Simulation summary

DFT-r2SCAN gives Al3InP2Sb2 (R3m) a formation energy of -0.4 eV/atom.